Task: estimate the DFT (PBE) result for PtMo3Se5Te3 (P3m1, No. 156).
Answer: N(E) within ~0.4 eV of EF 0.236 states/eV per atom

Task: estimate the DFT (PBEsol) result for V3TaNb2C6 (P-6, No. 174) ([11-20]–[1-100] shear strain: +2.4%).
Answer: N(E) within ~0.4 eV of EF 0.528 states/eV per atom, E_strain 1.230 meV per atom and shear stress component 1.512 GPa